trigonal Ga3B3As4Sb2 (space group P3m1) was studied in HSEsol, where its theoretical minimum direct band gap equals 0.555 eV.